Simulation summary

a regular Si-O bond near the interface of monoclinic HfO2(001) on amorphous SiO2, 0.6 Å into the amorphous SiO2 from interface 1, total charge 0, reaction: Si-O + a free H atom → Si• + H-O / LC-ωPBE (remark: one path at one site in one model; the bonds that change differ from those named; the path may cross electronic states; not checked against measurements) / forward barrier 0.64 eV / reverse barrier 0.22 eV
aluminum nitride, Zr incorporated on the Al sublattice adjacent to Sc incorporated on the Al sublattice (Zr$_\text{Al}$–Sc$_\text{Al}$), charge -1, spin 1, about Cs symmetry, nucleus: N with 3 Al at 1.87 to 1.89 Å, 1 Sc at 2.13 Å and 1 Zr at 2.71 Å, 2.71 Å from the atom with the most spin / DD-PBE0 on HSE06 geometries / isotropic ¹⁴N hyperfine coupling a -1.10 MHz / axial ¹⁴N hyperfine coupling b (A∥ = a + 2b) 0.64 MHz / quadrupole coupling eQVzz/h of ¹⁴N -1.25 MHz / net spin on the atom (in its Voronoi cell) 0.064 electrons
zircon-type ZrSiO$_{4}$, Nb incorporated on the Zr sublattice (Nb$_\text{Zr}$) / r²SCAN (remark: the spin is unsure; this charge state isn't settled) / local moment on the Nb atom (charge 0, in its PAW sphere) 0.80 μB
amorphous phase of In-Ga-Zn-O with 5:1:3 cation stoichiometry, O atom (bonded to 3 In; 3.82 Å from the defect) at interstitial H (charge -1; as a hydroxyl; nearest metals Zn at 2.3 Å, In at 2.6 Å, Ga at 2.8 Å, In at 2.9 Å and Zn at 3.0 Å) / LAK on r²SCAN geometries (remark: such values missed their lab check; a learned potential made the glass; it may ionize in a larger cell; metals trap two of the electrons, and in HSE06 such forms are almost never as stable as charge +1) / quadrupole coupling C_Q of ¹⁷O 5.35 MHz
monoclinic gallium(III) oxide, O self-interstitial adjacent to In incorporated on the Ga sublattice (O$_\text{i}$–In$_\text{Ga}$), charge -1, spin 1/2, on the Ga site with 6 O at a mean 2.00 Å, about C1 symmetry, nucleus: O with 3 Ga at 1.80 to 1.97 Å, 4.54 Å from the atom with the most spin / HSE (remark: this charge is never the stable one) / isotropic ¹⁷O hyperfine coupling a -8.02 MHz / axial ¹⁷O hyperfine coupling b (A∥ = a + 2b) -2.77 MHz / quadrupole coupling eQVzz/h of ¹⁷O 6.40 MHz / field-gradient asymmetry η 0.19 / net spin on the atom (in its Voronoi cell) 0.015 electrons / net s spin on the atom (in its PAW sphere) 0.001 electrons
H adsorbed on clean Mo(100), coverage 5.1 nm⁻², reaction H(g) → H(surface), 0.79 nm² surface cell / rev-vdW-DF2//r²SCAN+rVV10 (remark: r2SCAN+rVV10 missed its lab check; a rebuilt layer, which a real surface needn't reach; r2SCAN+rVV10's magnetism here may be an artefact) / mean reaction energy (from zero up to this coverage) -3.09 eV
amorphous Ga-Zn-O with Ga:Zn = 2:1, Zn atom (bonded to 5 O; 2.59 Å from the defect) at interstitial H (charge +1; as a hydroxyl; nearest metals Ga at 2.3 Å, Zn at 2.4 Å, Ga at 2.5 Å, Ga at 2.5 Å and Zn at 2.6 Å) / LAK on r²SCAN geometries (remark: such values missed their lab check; a learned potential made the glass) / quadrupole coupling C_Q of ⁶⁷Zn 26.7 MHz
alpha-Al2O3 (space group R-3c), C on O's site next to Si on Al's site, charge 0, spin 1/2, about C1 symmetry, nucleus: Si with 5 O at 1.79 to 1.99 Å and 1 C at 1.80 Å, part of the defect, 1.8 Å from the atom with the most spin / HSE (remark: the isotropic part lacks core polarization) / isotropic ²⁹Si hyperfine coupling a 44.4 MHz / axial ²⁹Si hyperfine coupling b (A∥ = a + 2b) -1.90 MHz
rearranged form of bare C54-TiSi$_{2}$(001), after adsorbing 11.5 F per nm², removal of one surface atom as TiF4(g), 1.57 nm² surface cell / RPBE//r²SCAN+rVV10 (remark: not checked against measurements; a rebuilt layer, which a real surface needn't reach; an upper bound) / removal energy (at the easiest site found, with any ligands taken from the surface) 1.69 eV
a shorted capacitor of polar (Pca21) Hf0.5Zr0.5O2 (001) between RuAl(110) electrodes, 8 cation planes thick, ordered alloy, CsCl-type RuAl strained to fit the film, abrupt single-domain model, polarization counted from cubic fluorite / PBEsol on r²SCAN+rVV10 geometries (remark: not checked against measurements) / out-of-plane electric field in the film (negative if it opposes the polarization) 0.3 MV/cm
amorphous In-Zn-O with In:Zn = 2:1, In atom (bonded to 5 O; 2.88 Å from the defect) at an O vacancy holding two H (charge +2; as one H on metal and a hydroxyl; the missing O was bonded to 2 In and 2 Zn; nearest metals Zn at 2.2 Å, In at 2.2 Å, Zn at 2.3 Å, In at 2.6 Å and In at 2.9 Å) / LAK on r²SCAN geometries (remark: such values missed their lab check, which had only other elements; a learned potential made the glass; includes a lasting rearrangement of the glass) / quadrupole coupling C_Q of ¹¹⁵In -291 MHz
the aqueous cleavage of the Sc-O bond of Sc(OH)F(H2O)-OSc(OH)2(H2O) (a cluster model of Sc2O3) by H2O2 (keeping its O-O bond), 3 further explicit waters, etchant at 1 mol/L, a path on which the metal first binds the new group / ωB97M-V/C-PCM//B3LYP-D4 (remark: this method missed its lab check; in ωB97M-V/SMD it lies below a neighboring minimum, so is no barrier from that side; includes the metal's uptake of water; the metal may hold too few waters; forms with a further bridge, which can be much lower, were left out) / Gibbs energy of the second transition state relative to the separated reactants (H transfer, 25 °C) -119.1 kJ/mol
4H-silicon carbide, S incorporated on the C sublattice adjacent to a C-on-Si antisite defect (S$_\text{C}$–C$_\text{Si}$), lowest-energy structure taken separately for each charge / DD-r²SCAN (remark: not checked against measurements) / relaxation volume (charge +1, Fermi level at the valence band top) 1.9 Å³ / relaxation volume (charge +1, Fermi level at the conduction band bottom) 2.4 Å³ / slope of the formation energy with tensile biaxial strain in the (001) plane (charge +1, Fermi level at the valence band top) -143 meV/% / slope of the formation energy with tensile strain under uniaxial stress along [100] (charge +1, Fermi level at the valence band top, minimum over orientations) -101 meV/% / slope of the formation energy with tensile strain under uniaxial stress along [100] (charge +1, Fermi level at the valence band top, maximum over orientations) 31 meV/%
hafnia (space group Pca2$_{1}$), H in an interstitial position adjacent to Ti incorporated on the Hf sublattice (H$_\text{i}$–Ti$_\text{Hf}$), charge +2, C1 symmetry, local vibrational mode: the 2nd highest of 3, a bend or wag of H across its bond to O / r²SCAN / share of the mode's kinetic energy (on the defect's H) 0.92 / share of the mode's kinetic energy (on an O 0.97 Å from the defect's H) 0.05
amorphous In-Zn-O with In:Zn = 1:2, Zn atom (bonded to 4 O; 3.71 Å from the defect) at interstitial H (charge +1; as a hydroxyl; nearest metals Zn at 2.4 Å, Zn at 2.4 Å, Zn at 2.5 Å, Zn at 2.6 Å and In at 2.8 Å) / r²SCAN (remark: not checked against measurements; a learned potential made the glass; without the cell's charged background, about 0.2 eV higher per unit of positive charge; with the core hole its sign may differ) / initial-state Zn 1s binding-energy shift (relative to its element's mean in the defect-free film) -0.10 eV / initial-state Zn 1s binding-energy shift (relative to the same atom without the defect) 0.02 eV
amorphous phase of In-Ga-Zn-O with 1:3:6 cation stoichiometry, Ga atom (bonded to 4 O; 2.46 Å from the defect) at interstitial H (charge +1; as a hydroxyl; nearest metals Zn at 2.3 Å, Ga at 2.5 Å, Ga at 2.6 Å, Zn at 2.7 Å and Ga at 3.1 Å) / r²SCAN (remark: such values missed their lab check; a learned potential made the glass) / quadrupole coupling C_Q of ⁷¹Ga -26.9 MHz / field-gradient asymmetry η 0.81
interstitial-type O defect near the boundary of non-crystalline Al$_{2}$O$_{3}$ on non-crystalline InGaZnO$_{4}$, 6.0 Å into amorphous InGaZnO$_{4}$ from interface 2, bonded to 2 O at charge +2 and to 1 Ga + 3 In + 1 Zn at charge -2 / TASK (remark: one site in one model; includes a wider rearrangement of the stack; the defect moves or rebonds away from this site; not converged with the cell's size; the same calculation in HSE06 missed its lab check) / effective correlation energy U (charge +1) 0.24 eV / effective correlation energy U (charge -1) -0.70 eV
Al(N(CH3)2)(MeCp) adsorbed on Al-terminated D023-ZrAl3(110) / RPBE//rev-vdW-DF2 (remark: the same calculation in rev-vdW-DF2 missed its lab check) / formation energy (against Al(s), CH4(g), NH3(g) and H2(g)) 8.38 eV
V-doped 2H-WSe$_{2}$ (P63/mmc, 12.5% of W sites substituted, 2.0×10²¹ cm⁻³), non-SOC calculation, bulk layered phase, ordered array of charge-neutral dopants, undoped lattice constants from r2SCAN+rVV10 / HSE06 on r²SCAN+rVV10 geometries (remark: not checked against measurements) / shift of the conduction band edge on doping (aligned at the host's cores) 0.083 eV / spectral weight kept by the conduction band edge 94 % / share of the conduction band edge on V 14 % / spin splitting of the conduction band edge (minority minus majority) 0.164 eV
BaF$_{2}$(111), reaction Ba* + NH3(g) → Ba(NH3)* at a top Ba atom (originally bonded to 7 F), 1.48 nm² surface cell / RPBE//r²SCAN+rVV10 (remark: not checked against measurements) / reaction energy of the ligand's uptake -0.22 eV
InAlP2 (space group P-4m2), interstitial Cu, in the growth that favours it most, with chemical potentials relative to the elements of 0 eV for Cu / r²SCAN with HSE06 band edges + a hydrogenic model with r²SCAN's band mass (remark: a lower state may be missing; not checked against measurements) / formation energy with Fermi level at valence band top (charge 0) 2.21 eV
transition state 2 for oxidative attack of aqueous H$_{2}$O$_{2}$ on the Al-As bond of the AlAs model cluster Al(OH)$_{2}$(H$_{2}$O)-AsH$_{2}$, 3 further explicit waters, etchant at 1 mol/L, multistep oxidation; at this point: 2 H transfers / B3LYP-D4/C-PCM / Al-As distance (bond to the leaving group) 2.459 Å / magnitude of the imaginary frequency 347 cm-1
the reaction CH3C(O)2CHC(CH3)O* → acac* + O* on Pt(111), acac: acetylacetonate / rev-vdW-DF2 (remark: this method missed its lab check) / activation barrier from the adsorbed reactant 0.69 eV
gallium phosphide, P-site vacancy adjacent to Mg incorporated on the Ga sublattice (V$_\text{P}$–Mg$_\text{Ga}$), charge +1, spin 1/2, about C3v symmetry, nucleus: Ga with 3 P at 2.32 Å, with the most spin, mean of 3 alike / DD-PBE0 on HSE06 geometries (remark: this charge is never the stable one) / net spin on the atom (in its Voronoi cell) 0.173 electrons
Al2O3 on Si(001), O atom (bonded to 1 Si at 1.80 Å and 2 Al at 1.84 to 1.95 Å; 1.8 Å from the defect's centre; 1.6 Å into the amorphous Al2O3 from the interface) at a Si dangling bond (backed by two Si and one O) (charge +1; 0.1 Å into the Si from the interface) in a stack / r²SCAN ΔSCF on HSE06 geometries (remark: atoms' shifts narrowly missed their lab check; one small model of the interface) / core-level O 1s binding-energy shift (relative to the same atom without the defect) 2.25 eV
PZT 50/50 (space group R3m), Ni incorporated on the Ti sublattice (Ni$_\text{Ti}$) / r²SCAN / unpaired electrons (charge +2) 0.0 / unpaired electrons (charge 0) 0.0 / unpaired electrons (charge -1) 1 / unpaired electrons (charge -2) 2 / unpaired electrons (charge -4) 0.0 / local moment on the Ni atom (charge -1, in its PAW sphere) 0.90 μB
WO$_{3}$ in non-crystalline form, reaction W-O + HBr → W-Br + H-O of one molecule with one W-O bond, avg. over 2 typical bond sites / PBE0-D3(BJ) on r²SCAN+rVV10 geometries (remark: the same calculation in r2SCAN+rVV10 missed its lab check on reaction energies; a learned potential made the glass; its cells are open ones, with large voids; the search is unsure in glasses with a metal; many such bonds gave no path; at some sites the attacked bond doesn't fully break) / reaction energy (from the free gas and the empty glass, negative if favourable) -0.17 eV
H interstitial in amorphous In-Sn-Zn-O (In:Sn:Zn = 4:1:1), average over sites / DD-PBE0 (remark: a learned potential made the glass; not checked against measurements) / lowest single-hop barrier (charge +1, the proton moves to another O) 0.58 eV
HfZrO4 (space group Pc), Al on Hf's site next to interstitial H, polar orthorhombic phase, Hf and Zr in alternate (001) planes, charge -1, spin 1/2, about C1 symmetry, nucleus: Hf with 7 O at 2.06 to 2.34 Å, 3.28 Å from the atom with the most spin / DD-PBE0 on HSE06 geometries (remark: hardly checked against measurements for such a metal; this charge is never the stable one; the isotropic part lacks core polarization) / isotropic ¹⁷⁷Hf hyperfine coupling a -12.2 MHz / axial ¹⁷⁷Hf hyperfine coupling b (A∥ = a + 2b) 2.02 MHz
Cu substituting for Ga, with H added, near the a-SiO$_{2}$/a-InGaZnO$_{4}$ interface, within non-crystalline InGaZnO$_{4}$, 2.8 Å from interface no. 1 / HSE (remark: one site in one model; this method missed its lab check) / isotropic Cu-63 hyperfine coupling of the atom with the most spin (charge state +2) -119.0 MHz
H/Si(100)-(2×1) at 1 ML coverage (one H on each dimerized Si), gain peak (mostly the C-H stretch of CH bonded to two C and Hf) in the infrared difference spectrum (after less before, reacting groups only, field normal to the surface, 20 cm-1 line width) of the step Si-H* + HfCp(NMe2)3 → Si-Hf(C5H5)(NMe2)2* + HNMe2, cell area 1.2 nm² / r²SCAN+rVV10 (remark: not checked against measurements; the product may have lower forms) / infrared intensity gained (per cell, as that of one line of the same height) 1.4 km/mol
gallium arsenide, Cr incorporated on the Ga sublattice (Cr$_\text{Ga}$), 1×10^20 uncharged defects per cm³, each with 3 unpaired electrons / PBEsol (partly with r²SCAN force constants) + T-matrix and Boltzmann transport (remark: the same calculation in r2SCAN missed its lab check; leaves out scattering by the defect's spin or reorientation; rough, as its electronic state depends on the k-points) / reduction of the lattice thermal conductivity at 300 K 59 % / added thermal resistivity at 300 K 40 m K/kW